Crystal  Case  Method  Remark  Shortest P-Ni distance from the solute [Å]  Shortest P-Si distance from the solute [Å]  Shortest P-O distance from the solute [Å]  Bader charge of the P solute [e]  Voronoi volume of the P solute [Å³]
P on a Si site at the Si-terminated NiSi2(111)/O-terminated α-quartz SiO2(0001) coincidence interface  most stable solute position, Γ = 1/0.88 atoms/nm², 7:4 interface supercell, twisted by 19.1°, SiO2 lattice strained 2.4% and 2.4%  r²SCAN  an idealized interface, with no sites tried inside the SiO2; the partner has distorted  2.35  2.37  2.99  -1.30  16.5